Computed values

| Crystal | Symmetry | Case | Functional | Result |
|---|---|---|---|---|
| NiIn₂ | #225 | - | BLYP | electronic density of states near the Fermi level (within about 0.2 eV) 0.498 states/eV per atom; mean Fermi velocity ⟨v_F⟩ 8.719 10⁵ m/s |
| β-Sn | #141 | +1% biaxial strain in the (110) plane | DFT-LDA | electronic density of states near the Fermi level (within about 0.2 eV) 0.499 states/eV per atom; mean Fermi velocity ⟨v_F⟩ 12.16 10⁵ m/s; Drude plasma energy ħω_p averaged over directions 9.086 eV; ρ × λ (directional average) 8.441 10⁻¹⁶ Ω m²; elastic strain energy 1.804 meV/atom; mean in-plane stress (negative in compression) 1.070 GPa |
| SrCuGe₂ | #166 | - | DFT-LDA | electronic density of states near the Fermi level (within about 0.2 eV) 0.315 states/eV per atom; mean Fermi velocity ⟨v_F⟩ 7.491 10⁵ m/s |
| BaCu₄As₂ | #65 | at 5 GPa | optB86b-vdW | electronic density of states near the Fermi level (within about 0.2 eV) 0.377 states/eV per atom |